{"compound": "Cd1 O4 Pb2 Zn1", "space_group": "Imm2", "system": "pressure: 2.5 GPa", "method": "HSE06 hybrid DFT", "volume [Å³ per atom]": 17.6}
{"compound": "Mg2Ti2Ir2InAl", "space_group": "P-4m2", "system": "+1% biaxial strain in the (001) plane, other dimensions held", "method": "DFT-LDA", "calculated band gap [eV]": 0.74}
{"compound": "Ir2 Pd3 Ru1 Si3", "space_group": "Amm2", "method": "HSE06 hybrid DFT", "density of electronic states g(E) within roughly 0.4 eV on either side of the Fermi level [states/eV per atom]": 0.426}
{"compound": "Zr4SnSe6Te4", "space_group": "P3m1", "method": "r2SCAN+rVV10", "ΔHf [eV/atom]": -1.15}
{"compound": "CoRuP2", "space_group": "P21/m", "system": "-0.5% uniaxial strain along [010]", "method": "MACE-MPA-0 (machine-learned potential)", "volume [Å³ per atom]": 12.7}
{"compound": "KHF2", "space_group": "P63/mmc", "system": "on the lattice of TlHF2", "method": "TASK", "calculated band gap [eV]": 10.15}
{"compound": "Cu1 Mg4 O5", "space_group": "Immm", "method": "MACE-MPA-0 (machine-learned potential)", "ΔHf [eV/atom]": -2.36}
{"compound": "vanadium digermanide", "space_group": "P6222", "system": "+1.2% isotropic strain within the (11-20) plane", "method": "r2SCAN meta-GGA", "volume [Å³ per atom]": 14.7}
{"compound": "C2 Ge5 Pb3 Si4", "space_group": "R3m", "method": "DFT (PBEsol)", "volume [Å³ per atom]": 21.7}
{"compound": "C2 Ge1 Si1 Sn4", "space_group": "Pm", "system": "uniaxially strained by +4.5% along [100], zero transverse strain", "method": "r2SCAN meta-GGA", "calculated band gap [eV]": 0.00}
{"compound": "Mn6FeInO2", "space_group": "Fm-3m", "method": "MVS", "calculated band gap [eV]": 0.00}
{"compound": "La3Cu2Sn4", "space_group": "C2/m", "system": "-2% biaxial strain in the (100) plane", "method": "HISS", "volume [Å³ per atom]": 25.9}